Calculated properties

When epsilon-molybdenum(VI) oxide is calculated with HSEsol, the calculated electronic band gap is 2.96 eV. When MoO3 (Pnma) is measured, the band gap is 2.9 eV.
We ran PBEsol on a Li-on-Cd substitution in zinc-blende cadmium telluride (1 in 16) and found that its substitution energy E$_{sub}$ is -0.15 eV.